Computed values

Ba$_3$SeO$_6$ (R$\bar{3}$, rhombohedral)
functional: r2SCAN+rVV10
energy of formation: -2.36 eV per atom

Na$_2$ScSbTe$_4$ (P2/m, monoclinic)
functional: HSE06
remark: doubtful: it includes the strain energy of another functional's geometry
energy of formation: -0.95 eV per atom

HfTiNi$_2$Cu$_2$In$_2$ (I$\bar{4}$, tetragonal)
functional: BEEF-vdW
remark: doubtful: it includes the strain energy of another functional's geometry
energy of formation: -0.14 eV per atom

Ru$_3$Ni (P4/mmm, tetragonal)
functional: rMS-RPBEl
remark: doubtful: it includes the strain energy of another functional's geometry
energy of formation: 0.17 eV per atom